* bilayer of HfSSe (S-Hf-Se from the bottom) on GaSe with its upper layer shifted 7/12 of the cell's long diagonal from AbbA AcB stacking, sites lettered from the bottom, anions in capitals, strained to a common lattice, AbbA BaC is at 1/3: r2SCAN+rVV10 (remark: not checked against measurements) E$_{rel}$ (reference stacking: AbbA BaC) 0.14 meV per unit cell, perpendicular distance between facing atomic planes of neighbouring layers 3.224 Å, potential step (top vacuum minus bottom vacuum) -83.7 mV
* bilayer of SnSSe (S-Sn-Se from the bottom) on GaSe with its upper layer shifted 7/12 of the cell's long diagonal from AbbA AcB stacking, sites lettered from the bottom, anions in capitals, strained to a common lattice, AbbA BaC is at 1/3: r2SCAN+rVV10 (remark: not checked against measurements) E$_{rel}$ (reference stacking: AbbA BaC) 7.79 meV per unit cell, perpendicular distance between facing atomic planes of neighbouring layers 3.204 Å, potential step (top vacuum minus bottom vacuum) 223.2 mV